Calculated properties

With B1WC, we obtain for AlCuF6 [P-3, no. 147] (remark: doubtful) a calculated energy gap of 3.1 eV.